Within hybrid DFT (HSE06), the Sc-Ag-Zn-Al compound ScAgZnAl (space group #216) is found to have a B0 of 92 GPa. the strontium magnesium cadmium hydride SrMgCdH₆ (space group #149) was studied in DFT-PBEsol, where its me* equals 0.45 m₀. Within GFN1-xTB (tight binding), B7 N4 P3 (space group #119) (remark: without LO-TO splitting) is found to have a highest optical phonon frequency at Γ of 1015 cm^-1. the magnesium cadmium mercury telluride Mg₂CdHgTe₄ (space group #82) was studied in SevenNet-0 (machine-learned potential), where its stiffness matrix element C44 equals 15.46 GPa, its Poisson's ratio (Hill) equals 0.360, its isotropic aggregate VP equals 3.174 km s⁻¹, its polycrystalline transverse sound velocity equals 1.484 km s⁻¹ and its Debye temperature from elastic constants equals 151.3 K. LiCu2BiS4 (space group I-42m) (+0.75% biaxial strain in the (001) plane) was studied in DFT-PBEsol, where its lowest optical phonon frequency at Γ (imaginary shown as negative) equals 66.80 cm^-1. Within SevenNet-0 (machine-learned potential), the Ti-Mo-Zn-Al compound TiMoZnAl (space group #47) is found to have a B0 of 144 GPa. the tantalum ruthenium silicide TaRu₅Si₄ (space group #123) was studied in GAM, where its mean atomic volume equals 12.8 Å³ per atom. the calcium palladium copper nitride Ca₂PdCuN₂ (space group #47) was studied in hybrid DFT (HSE06) (remark: doubtful: it includes the strain energy of another functional's geometry), where its ΔHf equals -0.50 eV/atom.